Computed values

| Formula | Symmetry | Case | Method | Remark | Result |
|---|---|---|---|---|---|
| CoPt4 | I4/m | (110) surface, 12.9 Å film | GGA-PBEsol | - | density of states within about 0.2 eV of the Fermi level 1.513 states/eV per atom; spin polarisation near the Fermi level -21.71 %; largest spin moment on one atom 2.012 μB |
| Sc2ZrAl5 | I4/mmm | (100) surface, 4.1 Å film | GGA-PBEsol | - | work function 3.9 eV |
| LaZn2Al2 | No. 139 | - | GGA-PBEsol | - | density of states within about 0.4 eV of the Fermi level 0.322 states/eV per atom |
| Ti9InAl2 | P4/mmm | neutral Al vacancy, 24-atom cell, from the pure elements | r²SCAN | - | defect formation energy 3.9 eV |
| In7Te10 | No. 155 | lead substituting for indium (site 1 of 3), 1 out of 14 | WC | doubtful | net spin moment of the cell 0.185 μB; largest spin moment on one atom 0.023 μB |
| LaNbPO | No. 129 | sulfur substituting for oxygen, 1 out of 8 | WC | - | density of states within about 0.4 eV of the Fermi level 0.387 states/eV per atom |
| AgMnInTe3 | P1 | - | r²SCAN | - | lattice constant a 4.540 Å; lattice constant b 6.445 Å; lattice constant c 7.855 Å |
| BaAu2Al3 | No. 12 | (1 1 0) surface plane, 12.5 Å thin film | MS0 | - | calculated band gap 0.0 eV |